DFT results

At the rev-vdW-DF2 level, the reaction Al(N(CH3)2)2(CH3)* → Al(N(CH3)2)(CH3)* + N(CH3)2* on Al-terminated Al3Ti(110) precovered with 8.6 C per nm² (1.4 nm² cell) (remark: this method missed its lab check on clean surfaces' barriers; the layer has a lower arrangement that the search missed; the surface itself rearranges; counts from the reactant's rearranged layer; may include a further rebuilding of the surface; any barrier to entering the layer is left out) shows an energy of the transition state relative to the gas-phase reactant of -3.87 eV. At the HSE06 on r²SCAN+rVV10 geometries level, the 2-cation-layer free-standing (0001) slab of hexagonal wurtzite AlN (P63mc) (2×2 cell, with 3 × (F⁻ added on the positive face and H⁺ added on the negative face) per 33 Å² cell) (remark: this method missed its lab check; sensitive to the arrangement of H; the k-mesh can miss a band edge) shows an ionisation energy (from the bulk band edge, polarization's positive face) of 8.14 eV. According to r²SCAN+rVV10//rev-vdW-DF2, the reaction TiCpCl3* → TiCl3* + (Cp)* on Al-terminated γ-TiAl(110) precovered with 7.3 CH3 per nm² (1.37 nm² cell) (remark: the same calculation in rev-vdW-DF2 missed its lab check on clean surfaces' barriers; the saddle has no imaginary mode on a rigid slab; the surface itself rearranges; the energy of spin polarization is rev-vdW-DF2's; the program warned about an electronic state; counts from the reactant's rearranged layer; a lower path may have been missed; DFT didn't follow the whole path; the slab's lower magnetic state isn't used) has an energy of the transition state relative to the gas-phase reactant of 0.86 eV. At the r²SCAN level, Cd on Ga's site next to F on N's site in wurtzite GaN [P63mc] (in its lowest form at each charge) (remark: not checked against measurements) shows a lowest principal value of the elastic dipole (positive if it expands the crystal) (charge -1, Fermi level at the valence band top) of 8.3 eV, a middle principal value of the elastic dipole (positive if it expands the crystal) (charge -1, Fermi level at the valence band top) of 11.7 eV and a highest principal value of the elastic dipole (positive if it expands the crystal) (charge -1, Fermi level at the valence band top) of 23.8 eV.